* Np2Ni2In(100) surface [P4/mbm], 3.5 Å thin film: DFT (r2SCAN) (remark: not the ground state; doubtful: it includes the strain energy of another functional's geometry) surface energy per unit area 1.21 J m⁻²
* La6RuSn2(10-10) surface [P-62m], 21.8 Å thin film: DFT (PBEsol) surface energy per unit area 0.95 J m⁻²
* SrYZn2Ga2(11-20) surface [P-3m1], 8.9 Å thin film: HISS (remark: doubtful: it includes the strain energy of another functional's geometry) surface energy per unit area 1.22 J m⁻²
* WCr4 [I4/m], (110) surface, 9.2 Å film: vdW-DF-C09 (remark: doubtful: it includes the strain energy of another functional's geometry) surface energy per unit area 4.09 J m⁻²
* CsBr2(110) surface [I4/mmm], 13.8 Å thin film: WC surface energy per unit area 0.10 J m⁻²
* MgNb2Ir3(110) surface [P4/mmm], 8.2 Å thin film: r²SCAN+SOC (remark: doubtful: it includes the strain energy of another functional's geometry) surface energy per unit area 2.38 J m⁻²
* strontium hexafluorogermanate(11-20) surface [R-3m], 3.6 Å thin film: DFT (PBEsol) surface energy per unit area 0.21 J m⁻²
* AgCu6 [R-3], (11-20) surface, 3.4 Å film: r²SCAN+SOC (remark: doubtful: it includes the strain energy of another functional's geometry) surface energy per unit area 1.60 J m⁻²